Calculated properties

| Crystal | Space group | System | Functional | Remark | Dipolar hyperfine coupling constant of ¹⁸¹Ta (T in A∥ = a_iso + 2T) [MHz] |
|---|---|---|---|---|---|
| monoclinic ZrO2 | - | tantalum-calcium pair (Ta_Zr–Ca_Zr), charge 0, spin 1/2, about C1 symmetry, nucleus: Ta with 7 O at 1.85 to 2.27 Å, part of the defect, 4.4 Å from the atom with the most spin | HSE06 | transition-metal guests' couplings missed their lab check; this charge is never the stable one; the isotropic part lacks core polarization; in a test radical the isotropic part was over 25% off the all-electron value | -0.09 |
| HfZrO4 | Pc | tantalum-lanthanum pair (Ta_Hf–La_Hf), polar orthorhombic phase, Hf and Zr in alternate (001) planes, charge -1, spin 1/2, about C1 symmetry, nucleus: Ta with 7 O at 1.97 to 2.32 Å, part of the defect and with the most spin | PBEsol on HSE06 geometries | transition-metal guests' couplings missed their lab check; the orbital term is left out, and may be large; the isotropic part lacks core polarization | -61.0 |